DFT results

When Cd4ZnS2Te3 [R3m] is calculated with HSE06, the formation enthalpy is -0.64 eV/atom.
When molybdenum tetraboride [P6_3/mmc] is calculated with TM, the formation enthalpy is -0.29 eV/atom.
We ran r2SCAN+D3(BJ)-ATM on Rh4As4SO3 [Cm] and found that its formation enthalpy is -0.85 eV/atom.
When Zr4Bi3AsSe4 [Cm] is calculated with AM05 (remark: doubtful: it includes the strain energy of another functional's geometry), the formation enthalpy is -0.85 eV/atom.
We ran PBEsol on ordered In0.8Ga0.2Sb [Imm2] and found that its formation enthalpy is -0.08 eV/atom.
When Zr4Se3S5 [Cm] is calculated with r2SCAN+D3(BJ), the formation enthalpy is -1.76 eV/atom.
We ran PET-OMat-S (machine-learned potential) on MgZr3 [P-6m2] and found that its formation enthalpy is 0.04 eV/atom.
We ran PBEsol on Nb4InGaC2 [P-6m2] and found that its formation enthalpy is -0.57 eV/atom.
When Bi12SnO20 [I23] is calculated with LDA (remark: doubtful: it includes the strain energy of another functional's geometry), the formation enthalpy is -1.28 eV/atom.
When BePb2SSe2 [P-3m1] is calculated with PBEsol, the formation enthalpy is -0.38 eV/atom.
We ran optB88-vdW on Ba6SeSTe4 [C2/m] (remark: doubtful: it includes the strain energy of another functional's geometry) and found that its formation enthalpy is -2.00 eV/atom.
When Mn2CdGe [I4mm] is calculated with PBEsol, the formation enthalpy is 0.06 eV/atom.
We ran LDA on SrMgAuGa [R3m] and found that its formation enthalpy is -0.47 eV/atom.
We ran r2SCAN+SOC on MgInZr8Cu2 [I4/mmm] (remark: doubtful: it includes the strain energy of another functional's geometry) and found that its formation enthalpy is -0.16 eV/atom.
We ran LDA on Rb2Ag2ThO4 [C2/m] and found that its formation enthalpy is -1.97 eV/atom.
We ran PBEsol+D3 on Na3Ag3Sb2 [R-3m] (remark: doubtful: it includes the strain energy of another functional's geometry) and found that its formation enthalpy is -0.15 eV/atom.
We ran MS-B86bl on copper indium ditelluride [Pmn2_1] (remark: doubtful: it includes the strain energy of another functional's geometry) and found that its formation enthalpy is -0.22 eV/atom. In experiments on CuInTe2 (I-42d), the formation enthalpy is -107.1 kJ/mol.
We ran r2SCAN+D4 on Rb4AuBr3 [Cmmm] and found that its formation enthalpy is -1.63 eV/atom.
When NbTa2W3 [P2/m] is calculated with HSE06, the formation enthalpy is -0.05 eV/atom.
We ran LDA on Ta3Ti2CN4 [P3m1] (remark: doubtful) and found that its formation enthalpy is -1.39 eV/atom.
We ran PBEsol on Ga3AlP3As [Pmm2] and found that its formation enthalpy is -0.41 eV/atom.
When BaSiTe3 [C2/m] is calculated with AM05 (remark: doubtful: it includes the strain energy of another functional's geometry), the formation enthalpy is -0.70 eV/atom.
When Rb5AuO2Te [P4/mmm] is calculated with HSE06, the formation enthalpy is -1.03 eV/atom.
We ran MACE-MPA-0 (machine-learned potential) on ScGaAl2N4 [P-42m] and found that its formation enthalpy is -1.20 eV/atom.
When Al3GaTeSe2S [Pm] is calculated with PET-MAD-S 1.6+D3(BJ) (machine-learned potential), the formation enthalpy is -0.74 eV/atom.
We ran r2SCAN on HfPbS3Te [P3m1] (remark: doubtful: it includes the strain energy of another functional's geometry) and found that its formation enthalpy is -0.90 eV/atom.
When WTaAl6 [C2/m] is calculated with r2SCAN, the formation enthalpy is -0.26 eV/atom.
When Ge2MnTe4 [C2/m] is calculated with r2SCAN, the formation enthalpy is -0.14 eV/atom.
We ran r2SCAN on Li3LaBi2 [P-3m1] and found that its formation enthalpy is -0.89 eV/atom.
We ran PBEsol on ordered Hf0.25Zr0.75Ag2 [Immm] and found that its formation enthalpy is -0.09 eV/atom.
We ran HSE06 on WIrGe [F-43m] and found that its formation enthalpy is 0.00 eV/atom.
We ran LDA on TaV3Ga2C2 [P3m1] and found that its formation enthalpy is -0.57 eV/atom.